{"formula": "H-covered Co(0001) at a coverage of 28.5 H atoms/nm², starting from the clean surface", "case": "cell area 0.63 nm²", "xc": "r²SCAN+rVV10", "remark": "a lower structure may exist; from a provisional projection", "mean H-Co ICOHP (added H bonded to 3 Co, in an hcp hollow) [eV]": -1.52, "mean H-Co bond order ICOBI (added H bonded to 3 Co, in an hcp hollow)": 0.21}
{"formula": "oxidation of the Ge–Si bond in SiGe (modeled as a Ge(OH)3-SiH3 cluster) by H2O2 together with F⁻ in aqueous solution", "case": "+3 explicit H2O, [preassociated etchant] = 1 M, stepwise oxidation", "xc": "PBE0-D3(BJ)/SMD//B3LYP-D4", "remark": "this method missed its lab check", "ΔG_rel(INT3) vs. separated reactants, bond broken with nothing in its place, 25 °C [kJ/mol]": -27.1, "free energy of the Si–F bond-breaking transition state TS4 relative to the isolated reactants at 25 °C [kJ/mol]": 31.4, "Gibbs energy of the fourth intermediate relative to the separated reactants (with the bond broken and nothing in its place, 25 °C) [kJ/mol]": -2.8, "Gibbs energy of the fifth transition state relative to the separated reactants (Ge-O forms, O-O breaks and H transfer, 25 °C) [kJ/mol]": 45.6, "G_rel of the product complex (25 °C, reference: infinitely separated reactants) [kJ/mol]": -426.9}
{"formula": "Σ17 (530)[001] symmetric tilt boundary in bcc molybdenum containing nickel impurities", "case": "dopant on Mo site, 1.15 dopant atoms/nm²", "xc": "r2SCAN", "d_min(Ni-Mo) [angstrom]": 2.42, "net atomic charge of the Ni solute from Bader analysis [e]": -0.64, "additional expansion perpendicular to the boundary plane vs. the clean boundary [angstrom]": -0.06}
{"formula": "abstraction reaction Ga(C2H5)3 + CF3 → Ga(CH3CH)(C2H5)2 + CHF3 in the gas phase", "xc": "transition-state theory with Eckart tunneling on ωB97M-V//ωB97X-D3(BJ)", "log10 k at 100 °C (high-pressure limit, k in cm³ molecule⁻¹ s⁻¹)": -16.1, "log10 k at 200 °C (high-pressure limit, k in cm³ molecule⁻¹ s⁻¹)": -15.7, "log10 k at 300 °C (high-pressure limit, k in cm³ molecule⁻¹ s⁻¹)": -15.4, "log10 k at 400 °C (high-pressure limit, k in cm³ molecule⁻¹ s⁻¹)": -15.2}
{"formula": "amorphous In-Zn mixed oxide with a molar In-to-Zn ratio of 1:5", "case": "O atom (bonded to 1 In and 3 Zn; 3.58 Å from the defect) at interstitial H (charge +1; as a hydroxyl; nearest metals Zn at 2.2 Å, Zn at 2.3 Å, Zn at 2.4 Å, Zn at 2.5 Å and Zn at 2.6 Å)", "xc": "r2SCAN", "remark": "such values missed their lab check; a learned potential made the glass", "¹⁷O C_Q [MHz]": -2.90, "η (EFG)": 0.37}
{"formula": "the reaction Rh(EtCp)(cod)* → Rh(cod)* + (EtCp)* on Rh(111) precovered with 5.7 CO per nm²", "case": "1.57 nm² cell, cod: 1,5-cyclooctadiene", "xc": "r²SCAN+rVV10//rev-vdW-DF2", "remark": "the same calculation in rev-vdW-DF2 missed its lab check on clean surfaces' barriers; the clean surface's value is doubtful; the saddle is mainly another motion than the bond's breaking; the slab's lower magnetic state isn't used", "change in transition-state energy from the clean surface, with both energies relative to the gas [eV]": -1.54}
{"formula": "silicon vacancy near the interface of HfO2/SiO2 on the (001) surface of Si", "case": "in Si, d = 1.7 Å from interface 1 (top Si(001) face/SiO2), site CN = 4 (Si)", "xc": "TASK", "remark": "one site in one model; includes a wider rearrangement of the stack; the same calculation in HSE06 missed its lab check", "0/-1 CTL with respect to the VBM of Si [eV]": 0.47}
{"formula": "(Zn, Si) co-doped layered hexagonal AlN with 16.7% Zn and 16.7% Si on the cation sites, layers held flat", "case": "Al32Zn8Si8N48 SQS supercell, one configuration, coherent with wurtzite (0001) at -3% biaxial strain", "xc": "PBEsol", "remark": "not checked against measurements", "energy above the wurtzite film [meV per formula unit]": 657.3}
{"formula": "gaseous AlMe3(PH3)", "case": "name: trimethyl(phosphine)aluminium", "xc": "binary-encounter-Bethe (BEB) theory on Hartree-Fock orbitals with an ωB97M-V threshold", "remark": "this method missed its lab check", "maximum total electron-impact ionization cross section [Å²]": 17.5}
{"formula": "zircon-type HfSiO4", "case": "vacancy–Ti complex (VSi–TiHf), charge -3, spin 1/2, about Cs symmetry, nucleus: Hf with 8 O at 1.92 to 2.36 Å, 4.5 Å from the atom with the most spin", "xc": "DD-PBE0 on HSE06 geometries", "spin-up minus spin-down electron count in the atom's Voronoi cell [electrons]": 0.001}
{"formula": "the reactant complex of the gas-phase protolysis Nb(CH3O)F4 + CH3OH → Nb(CH3O)2F3 + HF", "case": "singlet", "xc": "ωB97X-D3(BJ)", "ΔS with respect to the free reactants at 298 K and 1 bar [J/(mol K)]": -153.7, "Hirshfeld charge of the first reactant fragment [e]": -0.21}
{"formula": "complex formation step Zn(C2H3O2)2(H2O)4 + C2H3O2⁻ ⇄ Zn(C2H3O2)3(H2O)3⁻ + H2O in aqueous medium", "case": "ligand, in any protonation state: acetate", "xc": "ωB97M-V/C-PCM//B3LYP-D4 with no outer waters", "remark": "the same calculation in ωB97M-V/SMD missed its lab check", "log10 K_assoc at T = 25 °C": 6.2}
{"formula": "metal-insulator-metal stack (monoclinic HfO2(001), TaN(001) electrodes)", "case": "Hf atom (bonded to 5 O at 1.99 to 2.25 Å and 1 Cl at 2.52 Å; bonded to the added Cl; 3.5 Å into the monoclinic HfO2(001) from the electrode's outer plane) at Cl on O's site (2.2 Å into the monoclinic HfO2(001) from the electrode's outer plane) in a stack", "xc": "r²SCAN ΔSCF", "remark": "atoms' shifts narrowly missed their lab check; one small model of the interface; the stack has a lower, rebuilt form; a final state screened by an electron from the metal, up to 1 eV under the poorly screened one; the oxide's binding energies are probably too high", "Hf 4f chemical shift with respect to HfF4 vapour (solid's binding energy from the Fermi level, vapour's from the vacuum level) [eV]": -8.42}
{"formula": "bare, distorted (100) surface of cubic TaN", "case": "Cl atom (bonded to Ta of the surface) of reacted SiH3Cl (split into SiH2 (on N and Ta), H (on Ta) and Cl (on Ta)), at a coverage of 0.65/nm²", "xc": "r²SCAN ΔSCF on r²SCAN+rVV10 geometries", "remark": "not checked against measurements; the thin slab distorts; the surface is metastable, as it has a lower form; the slab is probably too thin, so it may be 0.4 eV off; other products may be lower", "Cl 2p3/2 binding energy shift relative to Cl bonded to Si in gas-phase SiH3Cl (work function of the adsorbate-free surface added) [eV]": -4.57, "Cl 2p3/2 BE shift, initial-state part (adsorbate-free surface WF added, reference: Cl bonded to Si in gas-phase SiH3Cl) [eV]": -1.72, "electronic relaxation part of the work-function-corrected chlorine 2p3/2 XPS shift vs. Cl attached to Si in SiH3Cl vapour (Φ of the adsorbate-free surface added) [eV]": -2.85}
{"formula": "gaseous Ru(CO)2(PMe3)", "case": "name: dicarbonyl(trimethylphosphine)ruthenium", "xc": "binary-encounter-Bethe (BEB) theory on G0W0 levels//ωB97X-D3(BJ)", "remark": "not checked against measurements", "50 eV total electron ionisation (EI) cross-section [Å²]": 26.5, "70 eV total electron ionisation (EI) cross-section [Å²]": 27.8, "100 eV total electron ionisation (EI) cross-section [Å²]": 27.0, "200 eV total electron ionisation (EI) cross-section [Å²]": 21.6, "500 eV total electron ionisation (EI) cross-section [Å²]": 12.7, "1000 eV total electron ionisation (EI) cross-section [Å²]": 7.75}
{"formula": "HBr-adsorbed a-InGaZnO4 (12.0 HBr/nm², initially bare surface)", "case": "cell area 1.16 nm²", "xc": "r²SCAN+rVV10", "remark": "a rebuilt layer, which a real surface needn't reach; from a provisional projection; one patch of a glass that a learned potential made", "mean ICOHP of the intact back bonds to Ga, In, Zn before the modification (surface O bonded to 1 H of the added atoms) [eV]": -5.40, "mean ICOHP of the intact back bonds to Ga, In, Zn after the modification (surface O bonded to 1 H of the added atoms) [eV]": -5.15}
{"formula": "rutile SnO2", "case": "substitutional Ni on the Sn site (NiSn), charge -1, spin 3/2, about D2h symmetry, nucleus: Sn with 6 O at 2.03 to 2.09 Å, 3.68 Å from the atom with the most spin, mean of 4 alike", "xc": "PBEsol on HSE06 geometries", "remark": "the ground state is unsure; the isotropic part lacks core polarization", "isotropic ¹¹⁹Sn hyperfine coupling constant A_iso [MHz]": -15.1, "¹¹⁹Sn dipolar hyperfine coupling T (A∥ = a_iso + 2T) [MHz]": -1.89}
{"formula": "TiN(100) (clean surface)", "case": "Br atom (bonded to Ti of the surface) of adsorbed atomic Br, at a coverage of 0.86/nm²", "xc": "PBEsol ΔSCF on r²SCAN+rVV10 geometries", "remark": "its lab check passed, but had no case like this", "Br 3d5/2 core-level binding energy (CLBE, Fermi-level reference, aligned to one measured peak) [eV]": 68.45}
{"formula": "the reaction Al(C2H5)3* → Al(C2H5)2* + C2H5* on Al/Rh-terminated RhAl(110) precovered with 15.8 Rh per nm²", "case": "1.01 nm² cell", "xc": "harmonic transition-state theory on rev-vdW-DF2", "remark": "this method missed its lab check on clean surfaces' barriers; an adsorbed state may be short-lived; it may split as it lands; may be too fast, as any rise to the separated fragments isn't counted", "log₁₀ of the forward rate constant k_f (s⁻¹) at 200 °C": 11.9, "log₁₀ of the forward rate constant k_f (s⁻¹) at 300 °C": 12.0, "log₁₀ of the forward rate constant k_f (s⁻¹) at 400 °C": 12.1}
{"formula": "the transition state of the gas-phase protolysis Si(CH3)3(OH) + H2O → Si(CH3)2(OH)2 + CH4", "case": "singlet path", "xc": "ωB97X-D3(BJ)", "Si···C separation in the bond undergoing cleavage [angstrom]": 2.22, "Mayer bond order for the Si-C bond being cleaved": 0.61, "H···O separation in the bond undergoing cleavage [angstrom]": 1.22, "Mayer bond order for the H-O bond being cleaved": 0.43, "d(Si–O) of the forming bond [angstrom]": 1.90, "Mayer's bond order for the nascent silicon-oxygen bond": 0.71}
{"formula": "amorphous In-Ga mixed oxide with a molar In-to-Ga ratio of 3:1", "case": "In atom (bonded to 5 O at 2.08 to 2.28 Å), quenched structure 8, no defects", "xc": "r²SCAN with semicore states", "remark": "such values missed their lab check, which had only other elements; a learned potential made the glass", "¹¹⁵In quadrupolar coupling constant C_Q [MHz]": -279}
{"formula": "CuI(110)", "case": "reaction Cu(PMe3)* + PMe3(g) → Cu(PMe3)2* at a top Cu atom (originally bonded to 3 I), 1.52 nm² cell", "xc": "ωB97M-V//r²SCAN+rVV10", "remark": "not checked against measurements; includes a rearrangement of the surface", "reaction energy for uptake of the ligand [eV]": -0.92}
{"formula": "transition state for diffusion of H into the Al-terminated γ-TiAl(110) surface", "case": "indices of the four-atom cell, the most weakly bound atom of an adsorbed layer of 10.2 H atoms/nm² (7 per cell), with the others left on the surface, between its most stable site up to 2.15 Å deep and that 2.15 to 5 Å deep", "xc": "rev-vdW-DF2", "maximum host-atom displacement induced by all H atoms in the cell [angstrom]": 0.13, "energy cost of the host-lattice distortion caused by all H atoms in the cell together [eV]": 0.23}
{"formula": "Ga dangling bond (backed by three N) with Si in place of the Ga near the interface of SiO2 on GaN(1-100)", "case": "0.6 Å from interface 1 on the GaN side", "xc": "r2SCAN", "remark": "one site in one model; shallow levels aren't counted", "energetically favoured charge state with E_F at the top of the GaN valence band [e]": 2, "thermodynamically stable charge state at E_F = E_CBM in GaN [e]": 0.00}